cubic Ta (110)/rhombohedral Al2O3 (01-12) stack, fit 2
functional: r²SCAN+rVV10 with HSE06 band edges
remark: this method failed a lab check: a barrier's change between two metals on one substrate
n-type Schottky barrier: 3.42 eV
p-type Schottky barrier: 4.78 eV

tetragonal TiAl (101) grown on orthorhombic Si2N2O (010), fit 2
functional: r²SCAN+rVV10
remark: this method failed a lab check: work of separation
work of separation (WoS): 2.65 J/m²

P63/mmc La(0001) on P-3m1 SrZn2As2(10-11), fit 3
functional: r²SCAN+rVV10 with HSE06 band edges
remark: this method failed a lab check: a barrier's change between two metals on one substrate
n-type Schottky barrier: 0.241 eV
p-type Schottky barrier: 0.847 eV

ScSe2 [C2/m]
functional: r²SCAN
magnetic moment per atom: 0.00 Bohr magnetons per atom

cubic Ag (100)/tetragonal BaTiO3 (100) stack
functional: r²SCAN+rVV10 with HSE06 band edges
remark: this method failed a lab check: a barrier's change between two metals on one substrate
n-type Schottky barrier: 0.117 eV
p-type Schottky barrier: 3.17 eV

SrFI/PdSe2 van der Waals heterostructure
functional: r²SCAN+rVV10 with HSE06 band edges
CBO (top layer − the bottom layer): 1.89 eV

hexagonal Ti (0001)/SiO2 (100) [I-42d] stack, fit 2
functional: r²SCAN+rVV10 with HSE06 band edges
remark: this method failed a lab check: a barrier's change between two metals on one substrate
n-type Schottky barrier: 2.48 eV
p-type Schottky barrier: 5.35 eV
lab value: Ti on SiO2 (amorphous): Schottky barrier for electrons 2.7 eV (film, metal-SiO2-Si(100) tunnel diodes, oxide 2-4 nm, mean value, C-V curves)

Tl (0001) on Zr-terminated CaZrO3 (010) (orthorhombic perovskite type)
functional: r²SCAN+rVV10 with HSE06 band edges
n-type Schottky barrier: 1.94 eV

tetragonal ThOSe (001)/orthorhombic SiSe2 (110)
functional: r²SCAN+rVV10 with HSE06 band edges
VBO (film − the substrate): 0.911 eV
CBO (film − the substrate): -0.435 eV

R-3m PdCoO2(01-12) on Pnma LaYO3(100), fit 2
functional: r²SCAN+rVV10
remark: this method failed a lab check: work of separation
work of separation (WoS): 1.77 J/m²

(Al,Ti)O_x-inserted amorphous SiO2/HfO2 (inserted cations: 50% Al, 50% Ti)
functional: r²SCAN
remark: a learned potential made the glass
ΔVt: -0.034 V
thickness increase: 2.21 Å
energy per cation relative to the crystalline oxide: 0.295 eV

hexagonal MoSe2 (0001)/tetragonal BaMoO4 (001)
functional: r²SCAN+rVV10 with HSE06 band edges
VBO (film − the substrate): 2.65 eV
CBO (film − the substrate): -1.47 eV